DFT results

[r²SCAN] BaAg2 (P6/mmm): highest phonon frequency = 134 cm-1, mean phonon frequency = 79 cm-1, Debye temperature of the mean phonon frequency = 151 K, widest phonon gap = 0 cm-1, zero point energy = 14.6 meV/atom, isochoric specific heat at 298 K = 0.209 J/(g K)
[r2SCAN+U] MgTaMoO6 (P4_2nm): highest phonon frequency = 866 cm-1
[r²SCAN] Ba3Al2N4 (C2/c): highest phonon frequency = 715 cm-1, highest longitudinal phonon frequency at gamma = 713 cm-1, mean phonon frequency = 310 cm-1, Debye temperature of the mean phonon frequency = 594 K, widest phonon gap = 0 cm-1, zero point energy = 57.6 meV/atom
[r²SCAN] double perovskite Ba2ErRuO6: highest phonon frequency = 776 cm-1, mean phonon frequency = 292 cm-1, Debye temperature of the mean phonon frequency = 560 K, widest phonon gap = 105 cm-1, zero point energy = 54.3 meV/atom, isochoric specific heat at 298 K = 0.321 J/(g K)